formula; case; method; remark; result
HF-induced splitting of Si(OH)F₂-GeH₃ (SiGe model cluster) at its Si–Ge bond under aqueous conditions; 3 additional explicit water molecules, 1 M etchant, associative mechanism; PBE0-D3(BJ)/SMD//B3LYP-D4; "this method missed its lab check; the change with temperature is unreliable; ωB97M-V's barriers for Ge and SiGe are far above those from measured etch rates"; log10 of the Eyring rate per bond in s⁻¹ (80 °C, 1 mol/L of etchant) 0.4
wet-etch step in which aqueous F⁻ breaks the Si-O bond of the SiO₂ cluster model Si(OH)₂F-OSi(OH)₃; associative path, 1 extra explicit water, 1 M etchant; PBE0-D3(BJ)/SMD//B3LYP-D4; "this method missed its lab check; the change with temperature is unreliable; with so few waters the barrier may be far off"; log10 of the Eyring rate per bond in s⁻¹ (80 °C, 1 mol/L of etchant) 3.1
Si–Ge bond oxidation by peracetic acid in water (Si(OH)F₂–GeH₃ cluster model of SiGe); explicit solvation by 3 extra waters, 1 molar etchant, oxidation in more than one elementary step; PBE0-D3(BJ)/SMD//B3LYP-D4; "this method missed its lab check; the change with temperature is unreliable; ωB97M-V's barriers for Ge and SiGe are far above those from measured etch rates"; log10 of the Eyring rate per bond in s⁻¹ (80 °C, 1 mol/L of etchant) 4.0
aqueous cleavage of the Si-O bond of Si(OH)3-OC2H5 (a cluster model of deposited SiO2) by water; associative reaction in pure water with 3 more waters included explicitly; ωB97M-V/C-PCM//B3LYP-D4; "this method missed its lab check; the change with temperature is unreliable"; "log10 of the Eyring rate per bond in s⁻¹ (80 °C, in pure water) -3.9; log10 of the Eyring rate per bond in s⁻¹ (160 °C, in pure water) -2.7"